[vdW-DF3-opt1] HfPd2Si2 (space group I4/mmm), (100) surface, 3.9 Å slab: DOS near EF (about ±0.2 eV) = 0.452 states/eV per atom
[r²SCAN] Ir3Zn7 (space group C2/m), (100) surface, 13.3 Å slab: average nearest-neighbor distance = 2.556 Å, slab thickness between the outermost nuclei = 12.19 Å, minimum distance between any two atoms = 2.443 Å
[HSE] Cu3VSTe3 (space group R3m): hole effective mass (harmonic mean over directions) = 0.383 m₀, modulus of rigidity (Hill average) = 19.46 GPa, Young's modulus E in the Hill approximation = 48.37 GPa, C11 = 60.03 GPa, C12 = 19.42 GPa, C13 = 18.05 GPa
[MEAM (force field)] Fe3Co3Ni (space group R3m): bulk elastic modulus = 190 GPa
[r2SCAN+rVV10] IrSF (space group R3m), S-site Se, 1/16 substitution: ΔE_sub = 0.51 eV
[r²SCAN] Sr2As (space group I4/mmm), As-site Bi, 1/10 substitution: computed HOMO-LUMO gap = 0.000 eV
[HISS] TiGa6 (space group P6_3/mmc), neutral Ti on the Ga site (site 1 of 2), periodic cell with 28 atoms (remark: doubtful: the average over energy may be far from the value at the Fermi level itself, and can even change the other way): DOS near EF (about ±0.4 eV) = 0.280 states/eV per atom
[HSE] W2Mo5 (space group I4/mmm), (101) surface, 9.3 Å slab: computed VBM–CBM gap = 0.00 eV
[HSE] FrRhF6 (space group R-3), (11-20) surface, 4.0 Å slab: conduction band minimum below the vacuum level = 6.68 eV
[r2SCAN+D3(BJ)] MgCd2SeTe2 (space group P3m1), Te-site Sb (site 4 of 4), 1/12 substitution (remark: doubtful: the moment doesn't fit the electron count, so bands are partly filled on this k-mesh): net spin magnetisation per cell = 0.556 μ_B, maximum local spin moment = 0.136 μ_B
[HSE] Cs2KCrBr6 (space group Fm-3m), (110) surface, 11.8 Å slab: ionization potential = 6.64 eV
[PET-OMat-S (machine-learned potential)] TiNi4P2 (space group P4_2/mnm): C44 = 91.70 GPa, VRH Poisson's ratio = 0.335, polycrystalline longitudinal elastic wave velocity vl = 6.425 km/s, polycrystalline transverse sound velocity = 3.204 km/s, Debye temperature ΘD from the average sound velocity = 471.0 K
[r²SCAN] BaMnWO6 (space group P312), neutral He interstitial defect, pure-element reservoirs, 27-atom supercell: ΔEf = 0.37 eV
[HSE] Ca2AgO6At (space group R3), neutral Ag vacancy, 40-atom cell: computed HOMO-LUMO gap = 0.000 eV
[HSE12+SOC] LuInO3 (space group Pnma): computed largest energy gap near the Fermi level = 4.618 eV, computed HOMO-LUMO gap = 4.618 eV
[GGA-PBEsol] Fe5B2Si (space group Fmmm), Fe-site Pb (4-fold site), 1/20 substitution: cell parameter a = 7.835 Å, unit-cell edge length b = 7.792 Å, c-axis lattice parameter = 10.22 Å, average distance from the dopant site to its 4 nearest neighbors = 2.398 Å, atomic volume change ΔΩ/Ω0 = 4.348 %
[HSE] ordered AlAs0.375P0.125Sb0.5 (space group R-3m) (remark: doubtful: it includes the strain energy of another functional's geometry): E_mix (ref. Al2AsSb and Al2PSb, both R-3m) = 2.603 meV atom⁻¹
[PET-OMAD-S (machine-learned potential)] ordered InP0.6Sb0.4 (space group C2), (100) surface, 9.7 Å slab: surface formation energy = 0.69 J/m2
[GGA-PBEsol] ZrSnS2Se2 (space group Cm): DOS near EF (about ±0.4 eV) = 0.146 states/eV per atom
[r²SCAN] WTi2VO8 (space group Cmmm), N substituting for O (next to 2 Ti and 1 V), 1 in 16 (remark: not the ground state): ΔE_sub = 3.30 eV
[r²SCAN] Co2Cu3Al2 (space group R3m), (11-20) surface, 3.9 Å film: DOS near EF (about ±0.2 eV) = 0.492 states/eV per atom, spin polarization near EF = -14.46 %, maximum local spin moment = 2.080 μ_B
[LDA] ordered Mg0.5Zn0.5S0.625Se0.375 (space group P3m1): computed largest energy gap near the Fermi level = 1.439 eV, computed HOMO-LUMO gap = 1.439 eV
[WC] NaH2S2O4 (space group C2), S-site As (2-fold site), 1/8 substitution (remark: doubtful: it includes the strain energy of another functional's geometry): ΔE_sub = 1.21 eV
[rSCAN] Pt7Al (space group Fm-3m), neutral Al vacancy defect, periodic cell with 32 atoms: DOS near EF (about ±0.4 eV) = 0.981 states/eV per atom